{"compound": "reaction Ni(EtCp)2* → Ni(cyclo[C(CHCH3)CHCHCHCH])(EtCp)* + H* on Ni/Si-terminated NiSi(111) precovered with 7.8 Ni per nm²", "system": "A = 1.54 nm²", "method": "harmonic transition-state theory on optB88-vdW//rev-vdW-DF2", "remark": "the same calculation in rev-vdW-DF2 missed its lab check on clean surfaces' barriers; an adsorbate's ring lies on the surface, and has nearly left its metal; may be too fast, as any rise to the separated fragments isn't counted", "200 °C forward rate constant, log10(k/s⁻¹)": 6.5, "300 °C forward rate constant, log10(k/s⁻¹)": 7.8, "400 °C forward rate constant, log10(k/s⁻¹)": 8.7}
{"compound": "the reaction Al(CH3CH(CH2)CH3)(Me-amd)* → Al(Me-amd)* + CH3CH(CH2)CH3* on Al/Ru-terminated RuAl(110)", "system": "Me-amd: N,N'-dimethylacetamidinate", "method": "harmonic transition-state theory on r2SCAN+rVV10//rev-vdW-DF2", "remark": "the same calculation in rev-vdW-DF2 missed its lab check on barriers; the slab's lower magnetic state isn't used", "200 °C forward rate constant, log10(k/s⁻¹)": 9.3, "300 °C forward rate constant, log10(k/s⁻¹)": 10.1, "400 °C forward rate constant, log10(k/s⁻¹)": 10.6, "log10 of the reverse rate coefficient in s⁻¹ per surface site at 300 °C, for unit coverages of the reacting species": 7.6}
{"compound": "rearranged form of bare C54-TiSi2(001), after adsorbing 15.3 O per nm²", "system": "reaction H2O(g) → O(surface) + H2(g), 1.57 nm² cell", "method": "rev-vdW-DF2//r2SCAN+rVV10", "remark": "not checked against measurements; a rebuilt layer, which a real surface needn't reach", "average ΔE of reaction over the coverage range from zero to the present coverage [eV]": -1.70}
{"compound": "gaseous SnCl3(OMe)", "system": "name: trichloro(methoxo)tin", "method": "G0W0@ωB97X-D3(BJ)//ωB97X-D3(BJ)", "remark": "not checked against measurements", "negative of the energy of occupied level 14 relative to vacuum, counted from the highest, degenerate levels grouped [eV]": 31.0}
{"compound": "amorphous HfO2 film on amorphous InGa3Zn2O8", "system": "O atom (bonded to 1 H at 0.97 Å and 1 In at 2.09 Å with an angle of 106°; bonded to the added H; 2.6 Å into the amorphous InGa3Zn2O8 from the interface) at a Ga vacancy with added 3 H (charge 0; 2.5 Å into the amorphous InGa3Zn2O8 from the interface) in a stack", "method": "PBEsol ΔSCF on HSE06 geometries", "remark": "atoms' shifts narrowly missed their lab check; one small model of the interface", "core-level shift (CLS) of O 1s from its mean binding energy inside the pristine (defect-free) amorphous InGa3Zn2O8 [eV]": 0.22, "initial-state component of the O 1s binding-energy shift, referenced to the average peak position inside the pristine a-InGa3Zn2O8 [eV]": -0.37, "core-hole screening part of the oxygen 1s XPS peak shift from the mean position inside the defect-free amorphous InGa3Zn2O8 layer [eV]": 0.59}
{"compound": "hexagonal gallium nitride", "system": "manganese-beryllium pair (Mn(Ga)–Be(i)), charge +1, spin 5/2, about Cs symmetry, nucleus: Ga with 4 N at 1.90 to 1.96 Å, 3.0 Å from the atom with the most spin, mean of 2 alike", "method": "DFT-HSE06", "⁶⁹Ga quadrupole coupling constant [MHz]": 9.34, "asymmetry parameter of the electric-field-gradient (EFG) tensor": 0.55, "atomic spin population (Voronoi partitioning) [electrons]": 0.013, "l = 0 projected spin population in the atom's PAW sphere [electrons]": 0.002, "spin-up minus spin-down p occupation in the atom's PAW sphere [electrons]": 0.003, "d-orbital spin population in the atom's PAW sphere [electrons]": 0.004}
{"compound": "reaction Ir(C2H4)2(acac)* → Ir(CH3C(O)CC(CH3)O)(C2H4)2* + H* on Ir(211) precovered with 5.5 H per nm²", "system": "1.82 nm² cell, acac: acetylacetonate", "method": "RPBE//rev-vdW-DF2", "transition-state energy referenced to the vapor-phase reactant [eV]": 1.64, "ΔETS relative to the clean surface (gas-phase reference for both) [eV]": 1.53}
{"compound": "W substituting for Al at the coincidence interface of NiAl(110) with bcc Ta(110)", "system": "A = 0.70 nm² per solute, coincidence lattice of 2:3 surface meshes, azimuthal rotation 0°, Ta strained by 0.1% and 0.1%", "method": "RPBE", "remark": "the same calculation in r2SCAN missed its lab check; an idealized interface, with no sites tried inside the Ta; the conductor would break within itself first", "Rice-Wang strengthening energy per solute atom (positive = strengthening, negative = embrittling), solute remaining on the NiAl surface [eV]": 0.16}
{"compound": "the aqueous cleavage of the Si-C bond of SiF3-CH=CH2 (a cluster model of a low-k film, as made or after a plasma) by HF2⁻", "system": "3 further explicit waters, etchant at 1 mol/L, associative path", "method": "ωB97M-V/SMD//B3LYP-D4", "remark": "this method missed its lab check", "electronic part (gas phase) of the Gibbs activation barrier at 25 °C [kJ mol⁻¹]": 184.1, "continuum solvation correction ΔΔG_solv to the free-energy barrier at 25 °C [kJ mol⁻¹]": -97.0, "zero-point vibrational energy (ZPVE) contribution to the Gibbs energy of activation at 25 °C [kJ mol⁻¹]": -9.7, "thermal enthalpy contribution to the Gibbs free energy of activation at 25 °C [kJ mol⁻¹]": -3.1, "ΔG‡ − ΔH‡ at 25 °C (entropic term, −TΔS‡) [kJ mol⁻¹]": 9.9}
{"compound": "monoclinic HfO2", "space_group": "P21/c", "system": "Sn on Hf's site next to Y on Hf's site, in its lowest form at each charge", "method": "DD-r2SCAN", "remark": "the supercell may bias an open shell's anisotropy; not checked against measurements", "lowest principal value of the defect elastic dipole, q = +1, Fermi energy at the valence-band maximum (expansion positive) [eV]": 4.0, "intermediate principal component of the defect elastic dipole in charge state +1, Fermi energy at the valence-band maximum, positive for a defect that expands the host [eV]": 16.5, "largest principal value of the elastic dipole tensor in charge state +1 with the Fermi level at the VBM (positive for lattice expansion) [eV]": 19.8}
{"compound": "hafnon (hafnium silicate)", "system": "fluorine-yttrium pair (FO–YHf), charge +1, spin 1/2, about Cs symmetry, nucleus: O with 1 Si at 1.69 Å, 1 Hf at 2.27 Å and 1 Y at 2.45 Å, with the most spin", "method": "r2SCAN on HSE06 geometries", "e²qQ/h for ¹⁷O [MHz]": -6.16, "atomic spin population (Voronoi partitioning) [electrons]": 0.441}
{"compound": "bare GaAs(110)", "system": "surface Ga atom (bonded to 3 As, and to Co of the adsorbate; 0.3 Å below the adsorbate-free surface's top heavy atom) beside intact adsorbed CoCp(CO)2, coverage 0.74 per nm²", "method": "HSE06 ΔSCF on r2SCAN+rVV10 geometries", "remark": "its lab check passed, but had no case like this; its calibration, in a metal, may not carry over", "BE(Ga 2p3/2) relative to E_vac of the surface prior to adsorption (single-line experimental calibration) [eV]": 1122.00}
{"compound": "pre-reaction complex of the gas-phase ligand exchange RhCl3 + SiH3N(CH3)2 → Rh(N(CH3)2)Cl2 + SiH3Cl", "system": "total electron spin 0", "method": "ωB97X-D3(BJ)", "remark": "a ground state's spin is unsure", "entropy change from the isolated reactants at 298 K and 1 bar [J/(mol K)]": -208.9}
{"compound": "the gas-phase oxidative addition NbHCp2 + HCl → NbH2Cp2Cl", "method": "PW6B95-D3(BJ) on a saddle from the learned potential OrbMol-v2", "remark": "not checked against measurements; DFT didn't confirm this saddle", "electronic energy of the transition state with respect to the separated reactants, triplet pathway [kJ mol⁻¹]": 152.1}
{"compound": "oxygen vacancy near the a-La2O3/a-SiO2 interface", "system": "distance to interface 2 = 3.3 Å, in a-SiO2, Si coordination number 2", "method": "DFT-HSE06", "remark": "one site in one model", "net magnetic moment (spin only) in charge state 0 [Bohr magnetons]": 0.00, "minimum silicon–silicon separation across the vacancy in the 0 charge state [Å]": 2.38}
{"compound": "amorphous oxide with a metal composition of In:Ga:Zn = 3:2:1", "system": "O atom (bonded to 1 In, 1 Ga and 2 Zn; 3.33 Å from the defect) at an O vacancy with one H 6.8 Å away (charge +1; as H on metal; the missing O was bonded to 2 In, 1 Ga and 1 Zn; the metals nearest to the vacant site are Zn at 1.9 Å, In at 1.9 Å, Ga at 2.3 Å, In at 2.5 Å and In at 3.4 Å)", "method": "LAK on r2SCAN geometries", "remark": "such values missed their lab check; a learned potential made the glass; includes a lasting rearrangement of the glass", "¹⁷O NMR quadrupolar coupling parameter C_Q [MHz]": 1.90}
{"compound": "InGaZnO4", "space_group": "P2/m", "system": "Ga on Zn's site next to a vacancy of In, with its cations ordered, on the In site with 6 O neighbours at a mean 2.19 Å, net spin 2 μB at charge +2 and 1 μB at charge +1", "method": "DFT-HSE06", "remark": "the same atoms are lower as another defect", "configuration coordinate displacement ΔQ for the +2/+1 transition [amu^½ Å]": 2.91, "max. atomic displacement, +2/+1 [Å]": 0.19}
{"compound": "adsorbate-free Mo (110) facet", "system": "C atom (bonded to H and 2 C, and to Mo of the surface; C-C 1.47 Å, C-surface Mo 2.25 Å; one of 2 alike) of intact adsorbed (benzene)(1,3-cyclohexadiene)ruthenium, 0.89 nm⁻² coverage", "method": "PBEsol ΔSCF on r2SCAN+rVV10 geometries", "remark": "not checked against measurements; partly dissociated, with a bond stretched by over 18%", "core-level C 1s binding-energy shift (relative to C bonded to H, 2 C and Ru in gaseous Ru(C6H6)(chd), a mean over 6 such atoms, after adding the adsorbate-free surface's work function) [eV]": -1.76}
{"compound": "initially bare In0.5Ga0.5As(110), after adsorbing 4.1 Cl per nm²", "system": "removal of one surface atom as AsCl3(g), 1.46 nm² cell", "method": "HSE06//r2SCAN+rVV10", "remark": "not checked against measurements; a rebuilt layer, which a real surface needn't reach; an upper bound; the alloy is an ordered stand-in", "minimum removal energy over the sites sampled, any ligands coming from the surface [eV]": 2.95}
{"compound": "hydroxylated α-Al2O3(0001) (15.3 bridging OH/nm²)", "system": "ordered monolayer of the aminosilane C15H33NSi (O-H* + R-SiMe2(NMe2) → O-SiMe2R* + HNMe2, R = undec-10-enyl), coverage 2.56 molecules nm⁻², 2 per surface cell", "method": "optB88-vdW on rev-vdW-DF2 geometries", "remark": "not checked against measurements", "energy change per molecule on reaction of the gas with the uncoated surface (negative if energy is released) [eV]": -1.37}
{"compound": "first intermediate in the aqueous cleavage of the Si-C bond of SiF3-CF3 (a cluster model of a low-k film, as made or after a plasma) by HF2⁻", "system": "3 further explicit waters, etchant at 1 mol/L, associative path; at this point: adduct", "method": "B3LYP-D4/C-PCM", "Si–C distance to the leaving group [Å]": 1.971}
{"compound": "tungsten carbide", "space_group": "P-6m2", "system": "vacancy-mediated migration of platinum, W-substitutional, in a pair with V_W, rich limits at Δμi = 0 or zero vacancy formation energy, whichever is reached first, without other compounds", "method": "PBEsol on r2SCAN geometries", "remark": "the same calculation in r2SCAN missed its lab check; diffusion in real samples may be far faster", "activation energy for diffusion including vacancy formation in the tungsten-rich limit [eV]": 10.03, "activation energy for diffusion including vacancy formation in the carbon-rich limit [eV]": 9.53}
{"compound": "reaction HfCp2(NH)* → HfCp2N* + H* on Hf/N-terminated HfN(100)", "method": "harmonic transition-state theory on r2SCAN+rVV10//rev-vdW-DF2", "remark": "the same calculation in rev-vdW-DF2 missed its lab check on barriers; an adsorbate's ring lies on the surface, and has nearly left its metal", "200 °C forward rate constant, log10(k/s⁻¹)": -5.8, "300 °C forward rate constant, log10(k/s⁻¹)": -2.5, "400 °C forward rate constant, log10(k/s⁻¹)": -0.3, "log10 of the reverse rate coefficient in s⁻¹ per surface site at 300 °C, for unit coverages of the reacting species": -3.3}
{"compound": "amorphous oxide of Ga and Zn in the atomic ratio 1:2", "system": "O atom (bonded to 1 Ga and 3 Zn; 3.02 Å from the defect) at an O vacancy holding one H (charge +1; as H on metal; the missing O was bonded to 1 Ga and 2 Zn; nearest metals Ga at 1.8 Å, Zn at 1.9 Å, Zn at 2.6 Å, Zn at 3.4 Å and Ga at 3.4 Å)", "method": "DFT-r2SCAN", "remark": "such values missed their lab check; a learned potential made the glass; the sign means little, as η is near 1", "¹⁷O NMR quadrupolar coupling parameter C_Q [MHz]": 2.36, "EFG tensor asymmetry": 0.95}